At the GAM level, cubic Sn4Cr (space group Im-3m) shows a cell volume per atom of 27.9 Å³ per atom.
At the rVV10 level, trigonal Zr2VS3Se3 (space group P3m1) shows a cell volume per atom of 22.9 Å³ per atom.